F/NH-terminated amorphous Si$_3$N$_4$ (4.3 F nm⁻², 4.3 NH nm⁻²), reaction N-H* + Ru(EtCp)2 → N-Ru(EtCp)* + EtCpH (Ru(EtCp)2 = bis(ethylcyclopentadienyl)ruthenium), 1.16 nm² surface unit cell / r²SCAN+rVV10 (remark: one patch of a glass that a learned potential made; the slab has a lower form) / zero-point correction to the transition-state energy (relative to the separated reactants) -0.15 eV
pristine (100) surface of TiN, tris(cyclopentadienyl)lanthanum adsorbed on a full inhibitor layer of aniline (bound by aniline → C6H6N* + ½ H2; 4.5 per nm²), 1.78 nm² surface unit cell / r²SCAN+rVV10 (remark: its electronic state is in doubt) / shortest distance from the molecule's La to an inhibitor's H 2.83 Å / height of the precursor's La above the undisturbed layer's top heavy atom 3.2 Å / net Bader charge of the adsorbed molecule 0.00 e
clean Co(0001) surface, reaction C2H3O2* + H2 → AcOH + H* at a full inhibitor layer of acetic acid (bound by AcOH → C2H3O2* + ½ H2; 6.8 per nm²), cell footprint 1.47 nm², gas pressure set to 10 Pa / transition-state theory on rev-vdW-DF2//r²SCAN+rVV10 (remark: r2SCAN+rVV10 missed its lab check on layers' densities and losses; includes a rearrangement of the surface; other bonds change too) / log10 of the net rate per site in s⁻¹, ignoring competing reactions (150 °C) -0.4 / log10 of the net rate per site in s⁻¹, ignoring competing reactions (250 °C) 0.2 / log10 of the net rate per site in s⁻¹, ignoring competing reactions (350 °C) 0.6 / log10 of the net rate per site in s⁻¹, ignoring competing reactions (450 °C) 0.9
bare Ru(0001), reaction Ru(tmm)(CO)3 → C7H5O3Ru* + H* (by C-H scission; Ru(tmm)(CO)3 = tricarbonyl(trimethylenemethane)ruthenium) at a full inhibitor layer of butyltrihydroxysilane (bound by Si(nBu)(OH)3 → SiC4H11O3* + ½ H2; 5.1 per nm²), less one molecule per cell,, 1.57 nm² cell, gas at 10 Pa / transition-state theory on rev-vdW-DF2//r²SCAN+rVV10 (remark: not checked against measurements; an unconfirmed saddle; the reference layer relaxed to a lower form; with estimated vibrations) / Arrhenius activation energy of the reaction from the adsorbed state (250 °C) 1.46 eV / log10 of the rate constant of the reaction from the adsorbed state in s⁻¹ (250 °C) -1.6 / log10 of the reverse rate constant in s⁻¹ (250 °C) 7.4 / log10 of the reaction probability per collision (250 °C) -15.8
amorphous HfO$_2$ surface bearing 6.7 OH groups per nm², reaction O-H* + HfCl4 → O-HfCl3* + HCl at a full inhibitor layer of imidazole (bound by imidazole + OH* → C3H3N2* + H2O; 3.3 per nm²), cell footprint 1.19 nm², gas pressure set to 10 Pa / transition-state theory on ωB97M-V//r²SCAN+rVV10 (remark: not checked against measurements; an unconfirmed saddle; one patch of a glass that a learned potential made; with estimated vibrations) / Arrhenius activation energy of the reaction from the adsorbed state (250 °C) 1.12 eV / log10 of the rate constant of the reaction from the adsorbed state in s⁻¹ (250 °C) 2.4 / log10 of the reverse rate constant in s⁻¹ (250 °C) 10.4
(OH + H)/Si(100)-(2×1) (1 OH and 1 H per dimer, all OH on the same side of the row), reaction Si-H* + MoCl5 → Si-MoCl4* + HCl, 1.18 nm² surface unit cell / rev-vdW-DF2//r²SCAN+rVV10 (remark: r2SCAN+rVV10 missed its lab check on barriers; a lower path may exist) / transition-state energy (relative to the separated reactants) -0.08 eV
clean Cu(111) surface, reaction CoCp(CO)2 → Co(C5H5)(CO)* + CO* (CoCp(CO)2 = dicarbonyl(cyclopentadienyl)cobalt) at a full inhibitor layer of butanethiol (bound by BuSH → C4H9S* + ½ H2; 6.1 per nm²), less one molecule per cell,, 1.48 nm² surface unit cell / optB88-vdW//r²SCAN+rVV10 (remark: not checked against measurements; the top may be a constrained point on the way into the layer) / transition-state energy (relative to the separated reactants) 1.30 eV / activation barrier (from the adsorbed state) 1.95 eV / shift of the transition-state energy by the inhibitor (inhibited less uninhibited surface, each at its best site) 1.93 eV
amorphous Al$_2$O$_3$ surface bearing 7.2 OH groups per nm², reaction O-H* + InCp → O-In* + CpH (InCp = (cyclopentadienyl)indium) at a full inhibitor layer of aniline (bound by aniline + OH* → C6H6N* + H2O; 4.5 per nm²), cell footprint 1.11 nm², gas pressure set to 10 Pa / transition-state theory on optB88-vdW//r²SCAN+rVV10 (remark: not checked against measurements; one patch of a glass that a learned potential made; the slab has a lower form; with estimated vibrations) / Arrhenius activation energy of the reaction from the adsorbed state (250 °C) 1.96 eV / log10 of the rate constant of the reaction from the adsorbed state in s⁻¹ (250 °C) -6.4 / log10 of the reverse rate constant in s⁻¹ (250 °C) -2.5 / log10 of the reaction probability per collision (250 °C) -19.3
bare TiSi$_2$ (C54) (001), reaction C4H12NSi* + H2O → C4H13NSi + OH* at a full inhibitor layer of bis(dimethylamino)dimethylsilane (bound by SiMe2(NMe2)2 → SiC4H12N* + C2H6N*; 1.3 per nm²), cell footprint 1.57 nm², gas pressure set to 10 Pa / transition-state theory on optB88-vdW//r²SCAN+rVV10 (remark: r2SCAN+rVV10 missed its lab check on layers' densities and losses; the slab has a lower form) / Arrhenius activation energy of the reaction from the adsorbed state (250 °C) 0.38 eV / log10 of the rate constant of the reaction from the adsorbed state in s⁻¹ (250 °C) 8.8 / log10 of the reverse rate constant in s⁻¹ (250 °C) 2.1 / Arrhenius activation energy of desorption of the gaseous product (250 °C) 1.22 eV / log10 of the rate constant of desorption of the gaseous product in s⁻¹ (250 °C) 7.4 / log10 of the reaction probability per collision (250 °C) -1.1
amorphous SiO$_2$ surface bearing 4.1 OH groups per nm², reaction O-H* + TiI4 → O-TiI3* + HI at a full inhibitor layer of (dimethylamino)trimethylsilane (bound by SiMe3(NMe2) + H* → SiC3H9* + C2H7N; 2.8 per nm²), cell footprint 1.45 nm², gas pressure set to 10 Pa / transition-state theory on ωB97M-V//r²SCAN+rVV10 (remark: not checked against measurements; one patch of a glass that a learned potential made; the slab has a lower form; with estimated vibrations) / Arrhenius activation energy of the reaction from the adsorbed state (400 °C) 2.15 eV / log10 of the rate constant of the reaction from the adsorbed state in s⁻¹ (400 °C) -4.5 / log10 of the reverse rate constant in s⁻¹ (400 °C) 5.1 / log10 of the reaction probability per collision (400 °C) -18.8
clean W(110) surface, reaction HfCl4 → HfCl3* + Cl* at a full inhibitor layer of imidazole (bound by imidazole → C3H3N2* + ½ H2; 6.1 per nm²), less one molecule per cell,, cell footprint 1.48 nm², gas pressure set to 10 Pa / transition-state theory on optB88-vdW//r²SCAN+rVV10 (remark: not checked against measurements; an unconfirmed saddle; the inhibitors move aside, over an unknown barrier; the product can fall back, so it assumes a further step that takes 1 s; with estimated vibrations) / log10 of the net rate per site in s⁻¹, ignoring competing reactions (150 °C) -0.6 / log10 of the net rate per site in s⁻¹, ignoring competing reactions (250 °C) -2.7 / log10 of the net rate per site in s⁻¹, ignoring competing reactions (350 °C) -4.5
Si$_{0.5}$Ge$_{0.5}$(100) whose mixed Si-Ge dimers bear OH on Si and H on Ge, on alternating sides of the row, tetrakis(dimethylamido)hafnium adsorbed on a full inhibitor layer of (dimethylamino)trimethylsilane (bound by SiMe3(NMe2) + H* → SiC3H9* + C2H7N; 3.3 per nm²), 1.22 nm² surface unit cell / transition-state theory on ωB97M-V//r²SCAN+rVV10 (remark: not checked against measurements; one random arrangement of the alloy; with estimated vibrations) / log10 of the rate constant of molecular desorption in s⁻¹ (150 °C) 12.0